Computed values

Pb2MgGeS4 (Pmm2) by SevenNet-0 (machine-learned potential) → E_f -0.63 eV atom⁻¹